With HSE06+D3(BJ), we obtain for I4Br3F (No. 44) a mean electron effective mass of 0.74 m_e.
With LDA, we obtain for KHf2N3 (No. 164) a mean electron effective mass of 0.53 m_e.
With AK13, we obtain for Ba2GeSiN4 (No. 82) a mean electron effective mass of 2.09 m_e.
With mTASK, we obtain for Ga5P4As (No. 119) a mean electron effective mass of 0.30 m_e.
With r²SCAN, we obtain for Ca3AsBrCl2 (No. 123) a mean electron effective mass of 0.42 m_e.
Calculations on Ag2PbSnCl6 (R3) with r²SCAN yield a mean electron effective mass of 1.04 m_e.
Calculations on Mg2Cd2HgTe5 (No. 160) with r²SCAN yield a mean electron effective mass of 0.10 m_e.
Calculations on Pb4GeTe5 (No. 139) with PBEsol yield a mean electron effective mass of 0.14 m_e.
With r²SCAN, we obtain for Mg4Se3Te (No. 8) a mean electron effective mass of 0.22 m_e.
Calculations on NaAg3Sr2S4 (No. 8) with r²SCAN yield a mean electron effective mass of 0.23 m_e.
With HSE06, we obtain for CdHgZn3S5 (No. 160) a mean electron effective mass of 0.17 m_e.
With AM05, we obtain for CsNaTe (No. 187) a mean electron effective mass of 0.24 m_e.
Calculations on Na2TlPBr6 (No. 148) with r²SCAN (remark: doubtful) yield a mean electron effective mass of 0.61 m_e.
With GLLB-SC, we obtain for SrZnSi2N4 (No. 82) a mean electron effective mass of 0.34 m_e.
With HISS, we obtain for Al2GeS (I-42d) a mean electron effective mass of 0.31 m_e.
Calculations on NaLaScNbO6 (No. 146) with r²SCAN yield a mean electron effective mass of 2.33 m_e.
Calculations on Au4Se4Br3F (No. 1) with PBEsol yield a mean electron effective mass of 0.40 m_e.
Calculations on Ga3BP4 (Pmm2) with PBEsol yield a mean electron effective mass of 0.39 m_e.
Calculations on ScTaO4 (No. 30) with EV93 yield a mean electron effective mass of 1.70 m_e.
Calculations on Cs2RuZnC6N6 (No. 225) with PBEsol (remark: doubtful) yield a mean electron effective mass of 1.90 m_e.
Calculations on RbKLaYO4 (P2/m) with r²SCAN yield a mean electron effective mass of 0.67 m_e.
With PBEsol, we obtain for PbNb2O6 (No. 12) a mean electron effective mass of 0.93 m_e.
With HSE06, we obtain for Ge3SeTe2 (No. 15) (remark: doubtful) a mean electron effective mass of 0.06 m_e.
Calculations on RbMgSbCl6 (P312) with AM05 yield a mean electron effective mass of 1.35 m_e.